compound; symmetry; functional; D_calc [g/cm3]; mean NN distance [Å]; unit cell dimension a [Å]; cell parameter along the b axis [Å]; c-axis length [Å]; average P-site bond length (6 nearest neighbors) [Å]
SrCaMgPSb; Cmc21; r²SCAN; 3.529; 2.804; 4.424; 16.86; 7.691; 2.888